Simulation summary

crystal; space group; case; expt.; theory; result
Sr5Mg10Al2N12; Amm2; no spin; -; r2SCAN+rVV10; E_form -0.95 eV atom⁻¹
MgRh6PbB; F-43m; -; -; a learned potential, Reuss's bound at 300 K, on a structure that the potential relaxed and DFT didn't; MLIP-predicted bulk modulus (Reuss average) at 300 K 195.1 GPa
Hf3Se2Br6; P2/m; -; -; r2SCAN; "Fermi velocity (RMS average) 3.98 10⁵ m/s; r2SCAN plasma frequency anisotropy ωp,max/ωp,mid 7.6"
LaAlO3; I4/mcm; -; LaAlO3 (pseudocubic perovskite, R-3c): density 6.51 g/cm³ (single crystal, 298 K); r2SCAN; "density 6.52 g/cm3; formation energy with respect to competing phases -70 meV/atom; cohesive energy per atom 6.83 eV atom⁻¹"
Cs3OI; P63/mmc; -; -; r2SCAN+rVV10; "pressure derivative of the average refractive index (dn/dP) 49.05 10⁻³ per GPa; largest stress-optical coefficient 15.78 per TPa; max. AOFM for longitudinal acoustic waves 45.82 10⁻¹⁵ s³/kg; Brillouin figure (n⁷p²/ρv)_max 407 10⁻⁹ m² s/kg"
RbSb3O4I2; P1; -; -; r2SCAN; total magnetic moment per atom 0.00 μ_B/atom
LuIrH; P4/mmm; -; -; r2SCAN+rVV10; E_form -0.74 eV atom⁻¹
SrSnN2; R-3m; -; -; HSE06; calculated band gap Eg 2.29 eV
ZnAl2O4 spinel; Fd-3m; -; -; a calculation of effective masses (r2SCAN on HSE06's structure, without spin-orbit coupling); "average hole effective mass 1.84 m_0; electron DOS mass 0.37 m_0; lightest principal electron mass 0.38 m_0; electron effective mass in the heaviest direction 0.38 m_0; energy of the next band above the CBM at the same k-point, relative to the CBM 3.42 eV; hole density-of-states effective mass 7.91 m_0"
monoclinic NaSbS2; C2/c; -; -; r2SCAN+rVV10 with independent particles and HSE06's gap, at long wavelengths; "long-wavelength birefringence in the independent-particle approximation 0.404; zero-frequency IPA refractive index n(0) 2.79"
Pb4Al2O7; P-3m1; -; -; r2SCAN; total magnetic moment per atom 0.00 μ_B/atom
Tl2TiS2; P-3m1; -; -; r2SCAN+rVV10; total magnetic moment per atom 0.00 μ_B/atom
CaPt2Ga2; I4/mmm; -; -; r2SCAN; "energy width of the hyperbolic regime 0.00 eV; CIE 1976 a,b chroma 19; L* value 85; a* -1; b* 19; lowest principal plasma energy 4.79 eV"
LuIn4P5S20; C2; -; -; r2SCAN+rVV10; "density 3.28 g/cm3; formation energy with respect to competing phases 35 meV/atom; cohesive energy per atom 3.74 eV atom⁻¹"
PtHf2N2Br4; C2/m; -; -; r2SCAN; high-frequency dielectric constant 4.86
Hf2ZrN3I3; Pmmn; -; -; HSE06; calculated band gap Eg 2.44 eV